DFT results

formula	space group	case	functional	result
defect chalcopyrite CdGa2Te4	-	+1.5% uniaxial strain along [001], other dimensions held	DFT-PBE	strain energy 0.477 meV/atom; stress along the uniaxial loading direction (positive for tension) 0.592 GPa
Pb2HfTiO6	P4mm	+1.6% biaxial strain in the (110) plane, other dimensions held	MACE-MPA-0 (machine-learned potential)	strain energy 5.041 meV/atom; average in-plane stress (σxx + σyy)/2 (tensile > 0) 3.416 GPa
rutile TiO2	P42/mnm	-0.75% biaxial strain in the (001) plane	GFN1-xTB (tight binding)	strain energy 0.833 meV/atom; average in-plane stress (σxx + σyy)/2 (tensile > 0) -1.916 GPa
Sn3Ge3Si2	No. 25	-1% uniaxial strain along [010]	DFT-PBEsol	strain energy 0.876 meV/atom; stress along the uniaxial loading direction (positive for tension) -1.012 GPa